DFT results

| Compound | Space group | Case | Method | Remark | Result |
|---|---|---|---|---|---|
| bare (10-10)-oriented AlN substrate | - | etch step CH2F2(g) → CH2 (on 1 N) + 2 F (each on 1 Al), with the surface's Al-N formed, and Al-N parted (CH2F2 breaking its C-F bond), 0.93 nm² slab model | r2SCAN+rVV10 | not checked against measurements; crowded by its periodic images | reaction barrier measured from the adsorbed initial state 0.91 eV; energy of the transition state with respect to the infinitely separated reactants -0.10 eV; backward activation energy Ea,b 5.60 eV |
| amorphous GaF3 | - | ligand transfer F* + Hacac → acac* + HF, which hands acac to a top Ga atom (originally bonded to 5 F), A = 1.39 nm² per surface cell | r2SCAN+rVV10 | not checked against measurements; one site of one small amorphous model; other bonds change too; the product has a lower form | ΔEr from isolated reactants to desorbed products 0.08 eV; desorption energy of the volatile product 1.28 eV |
| amorphous InGaZnO_x (In/Ga/Zn molar ratio 4/1/1) | - | O atom (bonded to 3 In; to 4 In without the defect; 2.60 Å from the defect) at an O vacancy (charge +2; the missing O was bonded to 4 In; nearest metals In at 2.2 Å, In at 2.4 Å, In at 2.5 Å, In at 2.7 Å and In at 3.6 Å) | HSE06 on r2SCAN geometries | such values missed their lab check; a learned potential made the glass | ¹⁷O QCC (C_Q) 3.55 MHz |
| GaN:Mg,Sn (16.7 and 16.7 cat%, respectively), layered hexagonal structure with the layers fixed flat | - | fully relaxed Ga32Mg8Sn8N48 supercell, one special quasi-random structure | r2SCAN+rVV10 | - | average volume per cation 23.41 Å^3; lattice parameter ratio c/a 1.363 |
| ordered In0.5Ga0.5As | - | primary Ga recoil, CuAu-ordered zinc-blende lattice, recoiling atom coordinated by 4 As, 144-atom supercell at 0 K, launched roughly 3° away from [001] (55° from the nearest bonded neighbour), 1.9 Å impact parameter on the As atom 4.6 Å ahead | r2SCAN molecular dynamics | - | peak kinetic energy of any non-PKA atom (6.91 eV recoil) 0.6 eV; peak kinetic energy of any non-PKA atom (8.29 eV recoil) 0.6 eV; peak kinetic energy of any non-PKA atom (9.95 eV recoil) 0.7 eV; peak kinetic energy of any non-PKA atom (11.9 eV recoil) 1.2 eV; peak kinetic energy of any non-PKA atom (13.1 eV recoil) 1.9 eV; peak kinetic energy of any non-PKA atom (14.3 eV recoil) 2.8 eV |
| stibnite Sb2S3 | Pnma | interstitial Co | r2SCAN+rVV10 with HSE06 band edges | a lower state may be missing; such peaks were too low in GaN | PL peak position for radiative electron capture by the +2 charge state 0.46 eV |
| F-terminated m-ZrO2(-111) (18.0 F nm⁻²) | - | reaction ZrCl* + 3 F* → Zr vacancy + ZrF3Cl(g) at a top Zr atom (originally bonded to 6 F; already out on the surface, 6.4 Å from its lattice site), reconstructed surface, 1.33 nm² cell | HSE06-D3(BJ)//r2SCAN+rVV10 | not checked against measurements; the surface has many rebuilt forms, and lower ones may exist; the surface is metastable, as it has a lower form | energy required for desorption of the etch product 2.46 eV |
| zircon (ZrSiO4) | - | Al–Al complex (AlSi–AlSi), charge -1, spin 1/2, about Cs symmetry, nucleus: Zr with 8 O at 2.08 to 2.32 Å, 2.22 Å from the atom with the most spin | hybrid DFT (HSE06) | this charge is never the stable one; the isotropic part is numerically unsure by about 3 MHz; the isotropic part lacks core polarization | ⁹¹Zr isotropic hyperfine coupling constant 9.40 MHz |
| amorphous InZnO_x (In/Zn = 1/5) | - | Zn atom (bonded to 4 O; 3.26 Å from the defect) at interstitial H (charge +1; as a hydroxyl; nearest metals Zn at 2.4 Å, Zn at 2.6 Å, Zn at 2.6 Å, Zn at 2.8 Å and Zn at 2.9 Å) | HSE06 on r2SCAN geometries | such values missed their lab check; a learned potential made the glass; includes a lasting rearrangement of the glass | ⁶⁷Zn quadrupole coupling C_Q (eQV_zz/h) 24.5 MHz |
| amorphous HfO2 surface with F at an areal density of 6.7 atoms/nm² | - | surface Hf atom (bonded to 3 O and 3 F, and to Cl of the adsorbate; 2.7 Å below the adsorbate-free surface's top heavy atom) beside intact adsorbed AlCl3, surface coverage 0.84 nm⁻² | r2SCAN+rVV10 | one small patch, and a learned potential made the glass; the surface is metastable, as it has a lower form | d_min(Hf–O) 1.95 Å; longest Hf–O bond length 2.03 Å; d_min(Hf–F) 2.19 Å; longest Hf–F bond length 2.22 Å; distance from surface Hf to the bonded Cl atom of the adsorbate 2.77 Å |
| neutral complex [Zr(C3H7NO2)(OH)4(H2O)] in water | - | distorted octahedral, singlet, ligand bound by 1 carboxyl O, protonated at amine N; ligand, in any protonation state: β-alaninate | ωB97M-V/SMD//B3LYP-D4 with no outer waters | - | Wiberg bond index (WBI) for Zr–O(carboxyl) 0.41; minimum zirconium–hydroxide Wiberg bond index 0.59; highest Wiberg bond index (WBI) between Zr and a hydroxide ligand 0.81; WBI(Zr–OH₂) 0.26 |
| HfN (hafnium(III) nitride) | Fm-3m | [111] tensile deformation with full transverse and shear relaxation | DFT (r2SCAN) | - | lateral strain ε_lat parallel to [1-10] at 1% axial extension -0.3 %; lateral strain ε_lat parallel to [1-10] at 2.5% axial extension -0.7 %; lateral strain ε_lat parallel to [1-10] at 5% axial extension -1.4 %; lateral strain ε_lat parallel to [1-10] at 7.5% axial extension -2.0 %; lateral strain ε_lat parallel to [1-10] at 10% axial extension -2.6 %; lateral strain ε_lat parallel to [1-10] at 12.5% axial extension -3.0 % |
| V_O + F near the interface of m-HfO2(001) on amorphous SiO2 | - | at a depth of 0.6 Å in amorphous SiO2 from interface 1 | DFT (r2SCAN) | one site in one model; a metastable level in HSE06; the same calculation in HSE06 missed its lab check | defect level (+1/0) measured from the valence band edge of monoclinic HfO2 4.51 eV |
| α-cristobalite SiO2 (101) slab, NH2 coverage 4.9 nm⁻² | - | etch step (*O)3Si(NH2) + HF(g) + H2O(g) → (*O)2SiF(NH2) + *OH + H2O(g) (HF breaking the Si-O back bond, with H2O as the proton's relay), 1.63 nm² slab model | RPBE//r2SCAN+rVV10 | not checked against measurements; the surface is metastable, as it has a lower form | coadsorption energy E_coads of both reactant molecules (negative = bound) -0.73 eV; relative energy of the separated products (separated reactants = 0) 1.10 eV; ΔE_rxn (separated reactants → separated products, best site found) -0.13 eV; reaction energy before product desorption (relative to isolated reactants) 0.83 eV |
| monoclinic zirconium(IV) oxide | P21/c | Mg–Ta complex (MgZr–TaZr), charge -2, spin 1/2, about C1 symmetry, nucleus: Mg with 6 O at 2.04 to 2.28 Å, part of the defect, 3.17 Å from the atom with the most spin | hybrid DFT (HSE06) | - | e²qQ/h for ²⁵Mg 3.59 MHz; EFG asymmetry parameter η 0.28; N↑ − N↓ in the atom's Voronoi cell 0.001 electrons |
| Ir(111) (clean) | - | band of the Ir-C stretch of CH2 bonded to C and Ir (mixed with the skeletal bend at CH bonded to two C, Ir and Pt; skeletal bend at C bonded to three C and Pt; one mode per cell) at the reacting site after the step Pt(MeCp)Me3 → C9H15Pt* + H* (Pt(MeCp)Me3 dissociates at a C-H bond of the ring's methyl), A_cell = 1.0 nm² | r2SCAN+rVV10 | the product may have lower forms | mean bond length ⟨r⟩ of the stretching bonds 2.130 Å; Cartesian interatomic force constant along the bond 7.2 eV/Å²; band composition (share of the assigned motion) 35 % |
| gaseous SiBr2(OCH3)2 | - | - | ωB97X-D3(BJ) | - | electric dipole moment 0.03 D |
| C_3≡C• near the diamond(111) interface with SiO2 | - | 0.7 Å into the diamond from interface 2, total charge 0, reaction: C• + H2 → C-H + H | RPBE + transition-state theory with a kT/h prefactor | one path at one site in one model; not checked against measurements | base-10 logarithm of the zero-point-corrected forward rate in s⁻¹ at 125 °C 7.7; base-10 logarithm of the zero-point-corrected forward rate in s⁻¹ at 400 °C 10.1; base-10 logarithm of the reverse rate constant (s⁻¹) including zero-point energy at 125 °C 9.0; base-10 logarithm of the reverse rate constant (s⁻¹) including zero-point energy at 400 °C 10.8 |
| the aqueous conversion of [NbO(C2H3O2)(OH)2(H2O)2] (distorted octahedral, singlet, ligand bound by 1 carboxyl O) to [NbO(C2H3O2)(OH)2] (square pyramidal, singlet, ligand bound by 2 carboxyl O) | - | balanced by liquid water; ligand, in any protonation state: acetate | r2SCAN-D4/SMD//B3LYP-D4 with no outer waters | not checked against measurements | standard free energy change ΔG° at 25 °C 11.1 kJ/mol |
| amorphous Ga-Zn oxide (Ga:Zn = 1:5) | - | O atom (bonded to 4 Zn; 3.32 Å from the defect) at an O vacancy (charge 0; the missing O was bonded to 1 Ga and 3 Zn; nearest metals Zn at 1.5 Å, Zn at 1.6 Å, Zn at 1.6 Å, Ga at 2.6 Å and Zn at 3.2 Å) | DFT (r2SCAN) | such values missed their lab check; a learned potential made the glass | ¹⁷O QCC (C_Q) 1.88 MHz; EFG asymmetry parameter η 0.53 |
| wurtzite GaN | P63mc | Si on Ga's site next to a vacancy of Ga, charge 0, C1 symmetry, local vibrational mode: the 3rd highest of 7, mainly a stretch of N-Si | DFT (r2SCAN) | the ground state's spin is unsure; may lie within the host's longitudinal optical band | ω_harm 757 cm-1; harmonic vibrational frequency with silicon-30 substituted for the defect's silicon-28 atom 753 cm-1 |
| amorphous In-Ga-Zn oxide (In:Ga:Zn = 3:1:1) | - | O atom (bonded to 3 In; 2.48 Å from the defect) at an O vacancy (charge +2; the missing O was bonded to 3 In and 1 Zn; nearest metals In at 2.5 Å, In at 2.6 Å, Zn at 2.7 Å, In at 2.9 Å and In at 3.4 Å) | LAK on r2SCAN geometries | such values missed their lab check; a learned potential made the glass | ¹⁷O QCC (C_Q) 4.09 MHz |
| antimonselite (diantimony triselenide) | - | substitutional Sn on the Sb site (SnSb), 4c Wyckoff site, 5 Se neighbors, mean distance 2.84 Å | DD-RSH-CAM | this method missed its lab check | most positive stable charge 1 e; lower end of the stable charge-state range -1 e |
| gaseous W(CH3O)2Cl3 | - | - | ωB97X-D3(BJ) | - | electric dipole moment 3.95 D |
| Mo2N (dimolybdenum nitride) | I41/amd | free-standing (101) slab, 1.12 nm thick,, 18-atomic-layer slab, Mo-terminated on both sides, unrelaxed spacing of 0.94 Å to the subsurface Mo/N layer, T = 300 K, transport along [010] | DFT (r2SCAN) | not checked against measurements | ballistic conductance per unit width 6.27 G₀/nm; area-normalized ballistic conductance 0.432 ×10¹⁵ S/m²; ballistic conductance per unit area relative to bulk 0.468; relative conductivity σ/σ_bulk (constant-τ approximation, same τ for both) 0.276 |
| amorphous In-Ga-Zn oxide (In:Ga:Zn = 1:2:1) | - | O atom (bonded to 1 In, 1 Ga and 2 Zn; 3.31 Å from the defect) at interstitial H (charge -1; as H on metal; nearest metals Zn at 1.7 Å, Ga at 1.9 Å, Zn at 2.4 Å, Ga at 2.5 Å and In at 3.4 Å) | DFT (r2SCAN) | not checked against measurements; a learned potential made the glass; usually not the lowest form at this charge; without the cell's charged background, about 0.2 eV higher per unit of positive charge; with the core hole its sign may differ | initial-state O 1s core-level shift (CLS) from the mean O binding energy in the defect-free film 0.29 eV; initial-state O 1s core-level shift (CLS) from the same atom's binding energy in the pristine structure -0.15 eV |
| beta-gallium sesquioxide | C2/m | In–vacancy complex (InGa–VO), charge +1, spin 1/2, on the Ga site with 4 O at a mean 1.84 Å and the O site with 3 Ga at a mean 1.91 Å, about Cs symmetry, nucleus: O with 2 Ga at 1.82 to 1.92 Å and 1 In at 2.05 Å, 2.05 Å from the atom with the most spin, mean of 2 alike | hybrid DFT (HSE06) | this charge is never the stable one | ¹⁷O isotropic hyperfine coupling constant -31.5 MHz; anisotropic ¹⁷O hyperfine coupling constant b (A∥ = a + 2b) -10.4 MHz; nuclear quadrupole coupling constant of ¹⁷O 6.58 MHz; EFG asymmetry parameter η 0.29; N↑ − N↓ in the atom's Voronoi cell 0.060 electrons; s-projected spin magnetization within the atom's PAW sphere 0.004 electrons |
| Au atom inserted into amorphous Ta39Al14N47 | - | relaxed from the largest voids, site-averaged | DFT (r2SCAN) | this method missed its lab check; a learned potential made the glass; single hops understate the barrier to diffusion | lowest hopping barrier (single jump) 1.52 eV; insertion energy at the transition state of the easiest hop, with respect to bulk Au 3.47 eV |
| 4H-carborundum | P63mc | Al–Al complex (AlSi–AlSi), 4H polytype, charge -1, spin 1/2, on the hexagonal site of Si and the hexagonal site of Si, about Cs symmetry, nucleus: C with 4 Si at 1.87 to 1.89 Å, 2.99 Å from the atom with the most spin, mean of 2 alike | hybrid DFT (HSE06) | - | ¹³C Fermi contact term a 1.59 MHz; ¹³C anisotropic hyperfine parameter b (A∥ = a + 2b) 2.51 MHz; N↑ − N↓ in the atom's Voronoi cell 0.021 electrons; s-projected spin magnetization within the atom's PAW sphere 0.001 electrons; local p-channel spin population (PAW-sphere projection) 0.013 electrons |
| amorphous InGaZnO4 generated with a cooling rate of 3 K/ps | - | O atom (bonded to 1 In, 1 Ga and 1 Zn; 3.02 Å from the defect) at an O vacancy holding one H (charge -1; as H on metal; the missing O was bonded to 1 In, 1 Ga and 1 Zn; nearest metals Zn at 1.7 Å, In at 2.0 Å, Ga at 2.6 Å, Ga at 3.4 Å and Ga at 3.6 Å) | HSE06 on r2SCAN geometries | such values missed their lab check; a learned potential made the glass; metals trap two of the electrons, and in HSE06 such forms are almost never as stable as charge +1 | ¹⁷O QCC (C_Q) 5.54 MHz |
| the reaction PF2O* → PFO* + F* on Pt(111) | - | - | r2SCAN+rVV10//rev-vdW-DF2 | the same calculation in rev-vdW-DF2 missed its lab check | barrier height from the adsorbed reactant to the transition state 1.64 eV |
| amorphous GaZnO_x (Ga/Zn = 2/1) | - | H atom (neighbours Zn at 1.71 Å (which has 3 O), Ga at 1.84 Å (3 O); nearest O at 2.47 and 2.51 Å) at an O vacancy with one H 3.0 Å away (charge 0; as H on metal; the missing O was bonded to 2 Ga and 2 Zn; the metals nearest to the vacant site are Ga at 1.9 Å, Zn at 2.1 Å, Ga at 2.1 Å, Zn at 3.2 Å and Ga at 3.2 Å) | LAK on r2SCAN geometries | not checked against measurements; a learned potential made the glass; this form is never the stable one in HSE06 | isotropic hyperfine coupling a_iso(¹H) 84 MHz; ¹H HFCC (smallest-magnitude principal component) 80.0 MHz; middle eigenvalue of the ¹H hyperfine matrix (ordered by magnitude) 81.0 MHz; largest-magnitude principal value of the ¹H hyperfine tensor 92.0 MHz |